Calculated properties

r²SCAN gives Fe$_5$Ir (#65) a lowest optical-branch frequency at the BZ center (negative for an imaginary mode) of 146.4 1/cm.
rVV10 gives HfZr$_2$S$_2$Se$_4$ (#156) a lowest optical-branch frequency at the BZ center (negative for an imaginary mode) of 20.32 1/cm.
PBEsol predicts that LiCa$_2$PO (#123) has a lowest optical-branch frequency at the BZ center (negative for an imaginary mode) of 116.5 1/cm.
HSE06 gives BaNb$_2$O$_6$ (#12) (uniaxially strained by -1.6% along [001]) a lowest optical-branch frequency at the BZ center (negative for an imaginary mode) of 83.50 1/cm.
r²SCAN predicts that CaRh$_2$GaSi (#107) (under 15 GPa) has a lowest optical-branch frequency at the BZ center (negative for an imaginary mode) of 172.0 1/cm.
HSE06 gives Rb$_2$AgTlI$_4$ (#10) (using the Rb$_2$KTlI$_4$ cell parameters) a lowest optical-branch frequency at the BZ center (negative for an imaginary mode) of -34.77 1/cm.
PBEsol gives AuScS$_2$ (#166) a lowest optical-branch frequency at the BZ center (negative for an imaginary mode) of 72.30 1/cm, a mean high-frequency relative permittivity of 8.475 and a long-wavelength refractive index n$_∞$ averaged over polarisation directions of 2.911.
r²SCAN predicts that Ag$_2$CdSiTe$_4$ (#121) has a lowest optical-branch frequency at the BZ center (negative for an imaginary mode) of 28.50 1/cm.
PBEsol predicts that RbK2ReO4 (I-4) (-0.8% biaxial strain in the (001) plane) has a lowest optical-branch frequency at the BZ center (negative for an imaginary mode) of 71.00 1/cm.
PBEsol gives ZnInAsSe (#160) a lowest optical-branch frequency at the BZ center (negative for an imaginary mode) of 44.22 1/cm.
r²SCAN predicts that Cs$_3$Ag$_2$Cl$_2$Br$_3$ (#139) (+2% uniaxial deformation along [110], cell otherwise fixed) has a lowest optical-branch frequency at the BZ center (negative for an imaginary mode) of 16.11 1/cm, a mean high-frequency relative permittivity of 2.853 and a long-wavelength refractive index n$_∞$ averaged over polarisation directions of 1.689.
r²SCAN gives MgSc$_2$Se$_2$Te$_2$ (#1) (using the MgGa$_2$Se$_2$Te$_2$ cell parameters) a lowest optical-branch frequency at the BZ center (negative for an imaginary mode) of 55.51 1/cm, a mean high-frequency relative permittivity of 6.359 and a long-wavelength refractive index n$_∞$ averaged over polarisation directions of 2.522.
MACE-MPA-0 (machine-learned potential) predicts that WZ InP has a lowest optical-branch frequency at the BZ center (negative for an imaginary mode) of 59.35 1/cm.
PBEsol predicts that Na$_2$ZrO$_3$ (#65) (remark: doubtful: two programs disagree under PBEsol) has a lowest optical-branch frequency at the BZ center (negative for an imaginary mode) of -47.53 1/cm.
r²SCAN predicts that CsCdCl$_3$ (#194) (using the FrCdCl$_3$ cell parameters) has a lowest optical-branch frequency at the BZ center (negative for an imaginary mode) of 20.91 1/cm, a mean high-frequency relative permittivity of 2.769, a long-wavelength refractive index n$_∞$ averaged over polarisation directions of 1.664 and a n$_e$ − n$_o$ of 0.059.
PBEsol predicts that Zr$_4$SnPN$_2$ (#187) has a lowest optical-branch frequency at the BZ center (negative for an imaginary mode) of 81.76 1/cm, a phonon-limited in-plane resistivity ρ$_{ab}$ at 300 K of 15.05 uOhm cm, a phonon contribution to the c-axis resistivity at 300 K of 51.93 uOhm cm, an electron-phonon coupling strength λ of 0.327 and an electron mean free path at 300 K of 8.854 nm.